DFT results

the reaction AlF* → Al* + F* on W(110) by optB88-vdW//rev-vdW-DF2 (remark: this method puts whole depositions too far uphill) => reaction energy with each species adsorbed separately 0.81 eV
acac loss from adsorbed SiClOC(CH$_3$)(CHC(CH$_3$)(O)), giving acac* + SiCl*, on Ni/Si-terminated NiSi(111), acac: acetylacetonate by RPBE//rev-vdW-DF2 (remark: not checked against measurements) => reaction energy with each species adsorbed separately -0.69 eV
TiN (100), bare, reaction Ru(dmbd)(CO)3 → Ru(dmbd)(CO)2* + CO* (Ru(dmbd)(CO)3 = tricarbonyl(2,3-dimethylbutadiene)ruthenium) at a full inhibitor layer of pyridine (bound by pyridine → C5H4N* + ½ H2; 4.5 per nm²), less one molecule per cell,, 1.78 nm² cell by rev-vdW-DF2//r2SCAN+rVV10 (remark: not checked against measurements) => transition-state energy relative to the separated reactants 1.20 eV, shift of the transition-state energy by the inhibitor, inhibited less uninhibited surface, each at its best site 1.76 eV, ΔE$_{rxn}$ (separated reactants → adsorbed products) 0.32 eV
Co(tmeda)Cl2 adsorbed on Co/Si-terminated CoSi(100), tmeda: tetramethylethylenediamine by rev-vdW-DF2 (remark: this method missed its lab check on binding energies) => harmonic ΔG$_{ads}$ at 200 °C, 10 Pa -2.01 eV, harmonic ΔG$_{ads}$ at 300 °C, 10 Pa -1.67 eV, harmonic ΔG$_{ads}$ at 400 °C, 10 Pa -1.33 eV
the product complex of the gas-phase ligand exchange Al(CH3)2Cl + AlH3 → AlH(CH3)2 + AlH2Cl, singlet by r2SCAN-D4//ωB97X-D3(BJ) (remark: not checked against measurements) => ΔH_298 with respect to the isolated reactants -138.3 kJ mol⁻¹
gas-phase reaction SiMe3(OiPr) → SiMe3 + OiPr by r2SCAN-D4//PBE0-D3(BJ) (remark: not checked against measurements) => BDE at 298 K 464.0 kJ mol⁻¹
clean AlN(10$\bar{1}$0) slab, Hf atom (in C6H18HfN3; bonded to 3 N, and to 2 N of the surface) of the adsorbed product of the step Hf(NMe2)4 → Hf(NMe2)3* + NMe2*, coverage 1.08 per nm² by HSE06 ΔSCF on r2SCAN+rVV10 geometries (remark: its lab check passed, but had no case like this; its calibration, in a metal, may not carry over; the product may have lower forms; less sure for a transition metal in a compound) => Hf 4f7/2 XPS peak position on a binding-energy scale zeroed at the adsorbate-free surface's vacuum level and calibrated with one measured line 21.11 eV
dissociative (e,2e) reaction of gas-phase FeCl yielding Fe⁺ and atomic Cl by CCSD(T)//ωB97X-D3(BJ) (remark: not checked against measurements; a ground state's spin is unsure) => thermochemical reaction threshold ΔE(0 K) 11.32 eV
single Co adatom on the Cu(111) surface whose outermost layer is one-quarter Al by PBEsol (remark: not checked against measurements; the added element's arrangement is assumed) => adatom migration barrier for hopping in the most favorable direction 0.110 eV
gas-phase dissociative electron attachment e⁻ + HiPr-fmd → iPr-fmd + H⁻, parent molecule: N,N'-diisopropylformamidine by ωB97M-V//ωB97X-D3(BJ) (remark: not checked against measurements) => thermochemical reaction threshold ΔE(0 K) 3.32 eV
antipolar orthorhombic (Pbca) ZrO2 with Mn on 9.38% of the cation sites and compensating vacancies on 4.69% of the O sites, stress-free, one quasi-random Zr29Mn3O61 cell by LDA (remark: not checked against measurements) => shortest lattice parameter of the pseudocubic cell 5.013 Å, intermediate axis length of the pseudocubic unit cell 5.073 Å, longest pseudocubic lattice parameter 5.135 Å
the reaction cyclo[CH(SiCl3)CHCHCHCH]* → (Cp)* + SiCl3* on Si-terminated PtSi(011) (axes b < a < c) by r2SCAN+rVV10//rev-vdW-DF2 (remark: not checked against measurements) => reaction energy with each species adsorbed separately -0.05 eV
ZrO$_2$ + 3.12 at.% C (cation basis), orthorhombic Pbca, antipolar, stress-free, one quasi-random Zr31CO64 cell by r2SCAN+rVV10 (remark: not checked against measurements) => shortest lattice parameter of the pseudocubic cell 5.042 Å, intermediate axis length of the pseudocubic unit cell 5.089 Å, longest pseudocubic lattice parameter 5.257 Å
polar o-HfO$_2$ with 6.25% of the cations replaced by In and 1.56% of the O sites left vacant as compensation, stress-free, one quasi-random Hf30In2O63 cell, uniform polarization reversal with oxygen crossing the cation planes, through Pbcm by r2SCAN+rVV10 (remark: not checked against measurements) => barrier height for polarization switching 180.3 meV per formula unit, energy of the polarization-reversed state with respect to the starting state, for a fixed dopant arrangement 11.9 meV per formula unit, half the switched polarization along c 68.4 μC/cm²
NH$_2$- and NH-covered beta-phase Si$_3$N$_4$(0001) (6.0 and 6.0 per nm², respectively), C atom (bonded to H, 2 C and Mg; one of 7 alike) of intact adsorbed MgCp2, coverage 0.67 per nm² by r2SCAN+rVV10 (remark: partly dissociated, with a bond stretched by over 18%) => C–H bond length 1.08 Å, length of the shortest carbon–carbon bond 1.40 Å, largest bond length d(C–C) 1.42 Å, C–Mg bond length 2.48 Å, Δz above the uppermost heavy atom of the adsorbate-free surface 4.1 Å
amorphous Ga-Zn oxide (Ga:Zn = 5:1), O atom (bonded to 2 Ga and 1 Zn at 1.86 to 2.04 Å) (the lower in coupling of 2 such), defect-free, quenched sample 2 by HSE06 on r2SCAN geometries (remark: such values missed their lab check; a learned potential made the glass) => C_Q(¹⁷O) 5.60 MHz
InGaZnO$_4$ with an amorphous structure, Zn atom (neighbours O at 1.97, 1.99, 2.06 and 2.19 Å; H at 1.68 Å; nearest metal Zn at 2.75 Å; 1.68 Å from the defect) at interstitial H (charge -1; as H on metal; nearest metals Zn at 1.7 Å, Zn at 1.8 Å, In at 2.2 Å, Zn at 2.5 Å and In at 3.2 Å) by r²SCAN (remark: not checked against measurements; a learned potential made the glass; usually not the lowest form at this charge; without the cell's charged background, about 0.2 eV higher per unit of positive charge; with the core hole its sign may differ) => initial-state contribution to the Zn 1s binding energy shift from the average over Zn atoms in the defect-free film 0.49 eV, Zn 1s BE shift (initial state only, same atom, defective minus pristine) 0.06 eV
gas-phase dissociative electron attachment e⁻ + GaH2(OMe) → GaH(OMe) + H⁻ by r2SCAN-D4//ωB97X-D3(BJ) (remark: not checked against measurements) => thermochemical reaction threshold ΔE(0 K) 2.56 eV
loss of one H atom from adsorbed BH$_2$Cl to the Mo(321) surface, leaving BHCl* and H* by rev-vdW-DF2 (remark: not checked against measurements) => reaction energy with each species adsorbed separately -0.29 eV
distorted, bare (100) slab of cubic TaN, C atom (in CF2; bonded to 2 F, and to Ta of the surface) of reacted CF4 (split into CF2 (on Ta) and 2 × F (on Ta)), coverage 0.65 per nm² by RPBE ΔSCF on r2SCAN+rVV10 geometries (remark: its lab check passed, but had no case like this; the thin slab distorts; the surface is metastable, as it has a lower form; the slab is probably too thin, so it may be 0.4 eV off; other products may be lower) => E$_B$(C 1s) (E$_F$ = 0, calibrated to one experimental line) 286.02 eV
single Co adatom on suspended graphene with a Stone–Wales (55-77) defect, where it lands by r2SCAN+rVV10 => Q$_B$(Co) 0.67 e, Hirshfeld magnetic moment of Co 1.18 μB, M$_{tot}$ 1 μB, shortest Co–C interatomic distance 1.85 Å
interstitial H in amorphous In-Ga oxide (In:Ga = 1:1), 180-atom sample no. 4 by HSE06 (relaxed in HSE06) + transition-state theory with r2SCAN prefactors (remark: a learned potential made the glass; the activation energy is too high, to judge by measurements; the highest saddle's energy is only estimated) => E$_a$ of defect diffusion in charge state +1, 100–400 °C 1.28 eV, log D$_0$ (base 10, D$_0$ in cm²/s) from the Arrhenius relation D = D$_0$ exp(-E$_a$/kT), q = +1, 100 to 400 °C -1.2
WOF$_4$* + H* → WOF$_3$* + HF* on Si-terminated tetragonal WSi$_2$(112) by optB88-vdW//rev-vdW-DF2 (remark: the same calculation in rev-vdW-DF2 missed its lab check) => energy barrier measured from the isolated adsorbed reactants 1.65 eV
COH(a) → OH(a) + C(a), NiAl(110), Al/Ni termination by RPBE//rev-vdW-DF2 => E$_a$ from the adsorbed reactant 0.51 eV